| Crystal | Space group | Case | Theory | Result |
|---|---|---|---|---|
| GaNi2Mg | Fm-3m | (1 1 0) facet, slab thickness = 6.2 Å | r2SCAN meta-GGA | density of states within about 0.2 eV of the Fermi level 0.559 states/eV per atom |
| tetragonal LaC2 | I4/mmm | (100) surface, 7.8 Å film | DFT (PBEsol) | density of states within about 0.2 eV of the Fermi level 0.343 states/eV per atom |
| NbTa2Si6 | C222 | (0 0 1) facet, slab thickness = 19.7 Å | DFT (PBE) | density of states within about 0.2 eV of the Fermi level 0.568 states/eV per atom |
| NbTaC2 | P-6m2 | (11-20) facet, slab thickness = 3.7 Å | BLYP | density of states within about 0.2 eV of the Fermi level 0.300 states/eV per atom |
| NbYBe2Si2 | P-3m1 | (11-20) facet, slab thickness = 5.6 Å | r2SCAN meta-GGA | density of states within about 0.2 eV of the Fermi level 0.468 states/eV per atom |
| WTaC | P3m1 | (11-20) facet, slab thickness = 4.6 Å | DFT (PBEsol) | density of states within about 0.2 eV of the Fermi level 0.815 states/eV per atom |
| 1T-TaS2 | P-3m1 | sheet, 4 layers | rev-vdW-DF2 | density of states within about 0.2 eV of the Fermi level 0.505 states/eV per atom |
| ZrSnSe4 | P2/m | - | r2SCAN meta-GGA | density of states within about 0.2 eV of the Fermi level 0.165 states/eV per atom |
| CdHf2 | I4/mmm | (0 0 1) facet, slab thickness = 20.6 Å | r²SCAN+rVV10 | density of states within about 0.2 eV of the Fermi level 0.940 states/eV per atom |
| nickel | Fm-3m | (0 0 1) facet, slab thickness = 5.2 Å | DFT-LDA | density of states within about 0.2 eV of the Fermi level 1.634 states/eV per atom; spin polarisation near the Fermi level -79.64 %; largest spin moment on one atom 0.758 μB |
| zirconium nitride | - | (10-10) slab, ≈8-Å-thick layer | DFT-LDA | density of states within about 0.2 eV of the Fermi level 0.391 states/eV per atom |
| HfTi2CN2 | I4/mmm | (1 1 0) facet, slab thickness = 8.9 Å | DFT (PBE) | density of states within about 0.2 eV of the Fermi level 0.314 states/eV per atom |